Simulation summary

Crystal  Symmetry  Theory  Formation enthalpy [eV/atom]
Rb2NpO5  P4/mmm  DFT (r2SCAN)  -2.22
C$_3$H$_4$Cl$_2$N$_4$O$_4$  Cc, No. 9  r2SCAN+rVV10  -0.11
Ca$_3$PtSn$_3$  C2/m, No. 12  DFT (r2SCAN)  -0.86
BaIrAl3  Pm-3m  DFT (r2SCAN)  -0.55
Cu$_7$Al$_3$  C2/m, No. 12  DFT (r2SCAN)  -0.20
Hf$_3$ZrCN$_3$  Pm-3m, No. 221  DFT (r2SCAN)  -1.74
Pd$_5$Pt$_4$Zn$_4$  I4/m, No. 87  DFT (r2SCAN)  -0.41
Cs$_2$TlCl$_3$  R-3c, No. 167  r2SCAN+rVV10  -1.90